Calculated properties

zincblende carborundum, Y atom occupying a Si lattice site, charge state q = 0, spin S = 1/2, defect density 1×10²⁰ cm⁻³ / HSE06 (partly with r2SCAN force constants) + T-matrix and Boltzmann transport (remark: the same calculation in r2SCAN missed its lab check; leaves out scattering by the defect's spin or reorientation; may not be converged in the phonon mesh; from a small supercell, whose images affect the defect strongly) / κph at room temperature for a 20 nm phonon-boundary scattering length: 30.4 W/m·K / κph at room temperature for a 100 nm phonon-boundary scattering length: 64.8 W/m·K / κph at room temperature for a 1000 nm phonon-boundary scattering length: 98.4 W/m·K